First-principles data

Q: What does B3LYP-D4/C-PCM with no outer waters give for aqueous [VO(C2H4NO2)(H2O)3]⁺ (distorted octahedral, doublet, ligand bound by 1 amine N and 1 carboxyl O; ligand, in any protonation state: glycinate)?
A: The V–O(carboxyl) bond length is 1.951 Å, the V–N(amine) bond length is 2.104 Å, the V–O_oxo distance is 1.585 Å, the shortest V–O(water) distance is 2.083 Å and the d_max(V–OH2) is 2.299 Å.